Computed values

With HSE06, we obtain for C on O's site next to Si on Al's site in alpha-Al2O3 [R-3c] (charge 0, spin 1/2, about C1 symmetry, nucleus: O with 3 Al at 1.88 to 1.98 Å and 1 Si at 1.92 Å, 2.66 Å from the atom with the most spin) an integrated p spin density inside the atomic PAW sphere of 0.017 electrons. With HSE06, we obtain for Y on Hf's site next to a vacancy of O in HfO2 [Pca21] (charge 0, spin 1/2, on the O site with 3 Hf at a mean 2.10 Å, about C1 symmetry, nucleus: O with 4 Hf at 2.04 to 2.25 Å, 5.46 Å from the atom with the most spin) (remark: the electron may be partly the host's own) an integrated p spin density inside the atomic PAW sphere of 0.007 electrons.